DFT results

* Sr2GeSe4 in P21/m: r2SCAN+rVV10 energy above the hull (EAH) 13 meV/atom, cohesive energy Ec 4.18 eV/atom, density 4.76 g cm⁻³ [expt.: Sr2GeSe4 (orthorhombic): density = 4.66 g/cm³ (X-ray density from lattice parameters)]
* Ba₅MgAg₄ in No. 123: DFT-r2SCAN E_form -0.2 eV/atom
* Mn₈Ga₄CN₃ in No. 164: DFT-r2SCAN normalized volume derivative of the magnetic moment, (V/M)(dM/dV) 1.31, hydrostatic bulk modulus 86.9 GPa
* Ca2LaNiPt8 in R-3m: DFT-r2SCAN DOS at EF with SOC 0.63 per eV per atom, spin-orbit-corrected cohesive energy E_coh 5.31 eV/atom
* Sc₄Bi₂O in No. 139: DFT-r2SCAN color coordinate L* 64, CIELAB a* (+ red, − green) -1, b* coordinate in CIELAB colour space -6, chroma in the CIE L*a*b* colour space 6
* K₂Ni(H₂P₂O₇)₂·2H₂O in No. 2: r2SCAN+U K 3p PDOS per atom integrated over occupied states 6.0, centroid of the occupied K 3p PDOS (E_VBM = 0) -11.04 eV, Ni 3d PDOS per atom integrated over occupied states 8.2, centroid of the occupied Ni 3d PDOS (E_VBM = 0) -1.63 eV, H 1s PDOS per atom integrated over occupied states 0.4, centroid of the occupied H 1s PDOS (E_VBM = 0) -7.17 eV
* ZnCrO(PO₄) in No. 15: r2SCAN+U shifted to the HSE06 gap n(0) 1.81, electronic dielectric constant 3.28, n(589 nm) 1.84, long-wavelength Δn 0.124, Δn(589 nm) 0.134, Abbe's number 44
* Zr10AuBi6 in P-31m: DFT-r2SCAN color coordinate L* 75, CIELAB a* (+ red, − green) 0.00, b* coordinate in CIELAB colour space 5, chroma in the CIE L*a*b* colour space 5